When Ge segregant at the Ta-terminated Mo(110)/WC-type TaN(0001) coincidence interface (1 solute per 1.05 nm², 15:14 surface unit cell match, twist angle 0.4°, TaN strain 1.4% and -0.7%) is calculated with DFT-r2SCAN (remark: not checked against measurements; an idealized interface, with no sites tried inside the TaN; the host has moments that may be an artifact), the free-surface segregation energy from a substitutional site in bulk Mo (negative if bound) (solute on the Mo fracture surface) is -1.68 eV.
When Sb at the coincidence boundary between Mo (001) and TiN (001) (1 solute per 0.79 nm², 8:9 surface unit cell match, twist angle 45°, TiN strain -0.7% and -0.7%) is calculated with DFT-r2SCAN (remark: not checked against measurements; an idealized interface, with no sites tried inside the TiN), the free-surface segregation energy from a substitutional site in bulk Mo (negative if bound) (solute on the Mo fracture surface) is -3.72 eV.